DFT results

compound & space group & system & theory & result \\
\hline
calcium magnesium chromium nitride (Ca$_{2}$MgCrN$_{4}$) & No. 31 & - & r²SCAN & highest linear electro-optical (Pockels) coefficient 2.70 pm/V; maximum electro-optic figure of merit n³r 33.2 pm/V; maximum electro-optic figure of merit n³r/ε (ε along the field) 2.58 pm/V \\
EuMg2Bi2 & P-3m1 & - & PBEsol+U & strongest infrared line wavenumber 197 1/cm; intensity of the strongest IR band 705 km/mol; total IR intensity 1239 km/mol; largest ω$_{LO}$ among the polar modes 234 1/cm \\
strontium yttrium sulfide (SrY$_{2}$S$_{4}$) & No. 62 & at 600 K & r²SCAN & median v$_{g}$ of heat-carrying phonons along the κ$_{max}$ direction 2.0 km s⁻¹; median phonon lifetime (heat-carrying modes, κ$_{max}$ direction) 2.4 ps \\
ordered BaTe$_{0.5}$Se$_{0.25}$S$_{0.25}$ & No. 10 & mobile electrons & HSE06 + SOC & 900 K Seebeck coefficient when doped to 1e+18 carriers per cubic centimeter -636 μV K⁻¹; 900 K Seebeck coefficient when doped to 1e+19 carriers per cubic centimeter -438 μV K⁻¹; 900 K Seebeck coefficient when doped to 1e+20 carriers per cubic centimeter -245 μV K⁻¹; 900 K Seebeck coefficient when doped to 1e+21 carriers per cubic centimeter -89 μV K⁻¹ \\